Simulation summary

derived from AMSET without the carriers' screening of phonons (r2SCAN's bands fitted to HSE06's, with spin-orbit coupling), and from the phonons' Boltzmann equation (r2SCAN+rVV10) run on tetragonal Ag2CdSiTe4 in I-42m, temperature: 300 finished: peak figure of merit with holes at 300 K for the calculated lattice = 0.23
derived from AMSET without the carriers' screening of phonons (r2SCAN's bands fitted to HSE06's, with spin-orbit coupling), and from the phonons' Boltzmann equation (r2SCAN+rVV10) run on triclinic KAg3Sn4Ge3Si3As12 in P1 finished: peak figure of merit with holes at 300 K for the calculated lattice = 0.51
derived from AMSET without the carriers' screening of phonons (r2SCAN's bands fitted to HSE06's, with spin-orbit coupling), and from the phonons' Boltzmann equation (r2SCAN+rVV10) run on triclinic Ag3CuSi2Te6 in P1, temperature: 300, bands: hse06, carriers: holes, doping: 19 finished: peak figure of merit with holes at 300 K for the calculated lattice = 0.39
derived from AMSET without the carriers' screening of phonons (r2SCAN's bands fitted to HSE06's, with spin-orbit coupling), and from the phonons' Boltzmann equation (r2SCAN+rVV10) run on cubic Au3TaTe4 in P-43m, temperature: 300, bands: hse06, carriers: holes, doping: 19 finished: peak figure of merit with holes at 300 K for the calculated lattice = 0.22
derived from AMSET without the carriers' screening of phonons (r2SCAN's bands fitted to HSE06's, with spin-orbit coupling), and from the phonons' Boltzmann equation (r2SCAN) run on tetragonal SnGe2Si in I-42d finished: peak figure of merit with holes at 300 K for the calculated lattice = 0.04
derived from AMSET without the carriers' screening of phonons (r2SCAN's bands fitted to HSE06's, with spin-orbit coupling), and from the phonons' Boltzmann equation (r2SCAN+rVV10) run on tetragonal CdSb2 in I4122, temperature: 300 finished: peak figure of merit with holes at 300 K for the calculated lattice = 0.39